* Mg3Sb2Se6 in C2/m, (13-1) surface: DFT (r2SCAN) surface formation energy 0.25 J m-2
* PmCu2BS4 in P3121, (11-22) surface: DFT (r2SCAN) surface formation energy 0.61 J m-2
* C10H17 in P-1, (1-20) surface: r2SCAN+rVV10 surface formation energy 0.11 J m-2
* GaInMg3Sb8Sn3 in P-4, (101) surface: DFT (r2SCAN) surface formation energy 0.61 J m-2